{"formula": "hexagonal Ti₆PtGe₂ (101̄0)", "sg": "P6̄2m", "case": "18.6-Å-thick slab", "xc": "GAM", "average DOS within approximately ±0.2 eV of the Fermi level [states/eV per atom]": 1.156}
{"formula": "triclinic TlSbS₂", "xc": "HSE06", "computed width of the largest electronic gap close to E_F [eV]": 1.620, "computed HOMO-LUMO energy gap ΔE_HL [eV]": 1.620, "lab value": "band gap = 1.42 eV (thermal gap, conductivity vs temperature)"}